First-principles data

At the the Wannier-Mott model (on r²SCAN's masses and permittivity) level, Cl3 H1 S1 Tl4 (R3m) shows an exciton Bohr radius (Wannier-Mott model) of 7.8 Å and an Eb (Wannier-Mott) of 0.172 eV.

At the the Wannier-Mott model (on r²SCAN's masses and permittivity) level, Br2 Se2 Sn3 (R-3m) shows an exciton Bohr radius (Wannier-Mott model) of 46.1 Å and an Eb (Wannier-Mott) of 0.013 eV.

According to the Wannier-Mott model (on r²SCAN's masses and permittivity), defect chalcopyrite cadmium indium telluride has an exciton Bohr radius (Wannier-Mott model) of 49.2 Å and an Eb (Wannier-Mott) of 0.018 eV.

According to the Wannier-Mott model (on r²SCAN's masses and permittivity), Cu3 Na1 Te2 (C2/m) has an exciton Bohr radius (Wannier-Mott model) of 42.4 Å and an Eb (Wannier-Mott) of 0.017 eV.

According to the Wannier-Mott model (on r²SCAN's masses and permittivity), I-copper tungsten sulfide has an exciton Bohr radius (Wannier-Mott model) of 4.2 Å and an Eb (Wannier-Mott) of 0.306 eV.

At the the Wannier-Mott model (on r²SCAN's masses and permittivity) level, MoPTe (P63/mmc) shows an exciton Bohr radius (Wannier-Mott model) of 16.9 Å and an Eb (Wannier-Mott) of 0.027 eV.

According to the Wannier-Mott model (on r²SCAN's masses and permittivity), Cu1 Ga2 P1 Se2 (I-4m2) has an exciton Bohr radius (Wannier-Mott model) of 74.4 Å and an Eb (Wannier-Mott) of 0.010 eV.

According to the Wannier-Mott model (on r²SCAN's masses and permittivity), HgI2 (mercury diiodide) (I-42d) has an exciton Bohr radius (Wannier-Mott model) of 15.8 Å and an Eb (Wannier-Mott) of 0.082 eV.

At the the Wannier-Mott model (on r²SCAN's masses and permittivity) level, As2 Hg1 Na4 (R-3m) shows an exciton Bohr radius (Wannier-Mott model) of 16.5 Å and an Eb (Wannier-Mott) of 0.077 eV.

At the the Wannier-Mott model (on r²SCAN's masses and permittivity) level, Ag2Te (Cmcm) shows an exciton Bohr radius (Wannier-Mott model) of 36.3 Å and an Eb (Wannier-Mott) of 0.023 eV.

According to the Wannier-Mott model (on r²SCAN's masses and permittivity), Ba1 Cu1 F1 Te1 (P4/nmm) has an exciton Bohr radius (Wannier-Mott model) of 13.7 Å and an Eb (Wannier-Mott) of 0.087 eV.

At the the Wannier-Mott model (on r²SCAN's masses and permittivity) level, HgI (dimercury diiodide) (R3m) shows an exciton Bohr radius (Wannier-Mott model) of 32.0 Å and an Eb (Wannier-Mott) of 0.035 eV.

According to the Wannier-Mott model (on r²SCAN's masses and permittivity), PbCl2-type BaBrCl (Pnma) has an exciton Bohr radius (Wannier-Mott model) of 4.5 Å and an Eb (Wannier-Mott) of 0.478 eV.

According to the Wannier-Mott model (on r²SCAN's masses and permittivity), Br1 Mo1 Te4 (P-1) has an exciton Bohr radius (Wannier-Mott model) of 17.6 Å and an Eb (Wannier-Mott) of 0.037 eV.

According to the Wannier-Mott model (on r²SCAN's masses and permittivity), As2 Cd1 Li4 (R3m) has an exciton Bohr radius (Wannier-Mott model) of 62.1 Å and an Eb (Wannier-Mott) of 0.012 eV.

According to the Wannier-Mott model (on r²SCAN's masses and permittivity), chalcostibite copper antimony disulphide (Pnma) has an exciton Bohr radius (Wannier-Mott model) of 21.4 Å and an Eb (Wannier-Mott) of 0.027 eV.